Simulation summary

According to DFT (r2SCAN), Rb1 S3 Zr2 in #164 has a volume of 21.9 Å³ per atom.

At the DFT (r2SCAN) level, Cs1 Ge2 Ir12 Sc4 Zn2 in #139 shows a volume of 17.3 Å³ per atom.